{"formula": "orthorhombic IrMn", "sg": "Cmmm", "xc": "LDA", "remark": "not the ground state", "magnetic moment per atom [μB per atom]": 1.77}